Calculated properties

Crystal & Symmetry & Case & Method & Remark & Result \\
\hline
AlLaNi2As2 & P-3m1 & - & SevenNet-0 (machine-learned potential) & doubtful: the cell is unstable against strain in DFT & bulk modulus B 99 GPa \\
tetragonal Ba$_2$TaO$_4$ & I4/mmm & at 2 gigapascals & OFR2 & - & calculated bandgap 0.00 eV \\
monoclinic GaAl$_3$P$_3$Sb & Cm & uniaxial strain ∥ [010]: -3%, transverse dimensions constant & GFN1-xTB (tight binding) & - & energy difference ΔE with respect to the unstrained lattice 8.113 meV per atom; uniaxial tensile stress (negative in compression) -3.987 GPa \\
monoclinic ordered PbS$_{0.8}$Te$_{0.2}$ & C2/m & - & PBEsol & - & wavenumber of the lowest-lying optical phonon at the Brillouin zone centre (negative if imaginary) 33.53 cm-1 \\
hexagonal ZnTe & P6$_3$mc & +1.5% (10$\bar{1}$0) biaxial strain & optB88-vdW & - & energy difference ΔE with respect to the unstrained lattice 3.223 meV per atom; average in-plane normal stress (+ tensile, − compressive) 1.178 GPa \\
CaAg3Ga2 & Cmmm & - & optB88-vdW & - & density of states N(E) averaged over approximately E$_F$ ± 0.2 eV 0.354 states/eV per atom \\
tetragonal VSn & I4/mmm & - & HSE06 & doubtful: it includes the strain energy of another functional's geometry & total energy with respect to the P6/mmm structure 61.40 meV per atom \\
tetragonal SrLa$_3$Zn$_2$ & P4/mmm & - & revTPSS & - & density of states N(E) averaged over approximately E$_F$ ± 0.2 eV 1.258 states/eV per atom \\
KCd2InSe4 & I-42m & - & MS1 & doubtful: it relaxed to a cell whose proportions differ from the given one's by over 8% & cell volume per atom 32.0 Å³/atom \\
rhombohedral CdCN$_2$ & R$\bar{3}$m & - & PET-OMat-S (machine-learned potential) & without LO-TO splitting & top zone-centre optical mode 2027 cm-1 \\
AgInGeO4 & I-4 & - & HSE06 & - & ΔE$_f$ -1.28 eV per atom \\
hexagonal Lu$_4$SnC$_2$Bi & P$\bar{6}$m2 & - & BEEF-vdW & - & calculated bandgap 0.00 eV \\
tetragonal Ti$_2$FeIr$_2$PdAl$_2$ & P$\bar{4}$m2 & +1% (001) biaxial strain & LAK & - & calculated bandgap 0.00 eV \\
Co2PdPtNi8 & C2/m & - & PBEsol & doubtful: it relaxed to a cell whose proportions differ from the given one's by over 8% & total magnetic moment per atom 0.80 μ_B/atom \\
tetragonal ordered Ga$_{0.2}$Sc$_{0.8}$N & I$\bar{4}$ & - & PBEsol & - & ε$_s$ 12.6 \\
monoclinic Sr$_4$GeTeI$_2$ & P2/m & - & r2SCAN+D3(BJ) & - & calculated smallest direct gap 0.388 eV \\